At the PBEsol level, LaSc3O6 (space group R-3, No. 148) shows a bulk modulus of 137 GPa.

At the HSE06+D3 level, Mg2AsPSe6 (space group R3) shows a calculated band gap of 2.6 eV.

According to r²SCAN+rVV10, Ca3Al2Se6 (space group R3) (remark: doubtful) has a hole mass (harmonic mean over directions) of 2.578 m_e.

At the optB88-vdW level, La2ZrTaGe2 (space group Immm, No. 71) shows a volume of 24 Å³ per atom.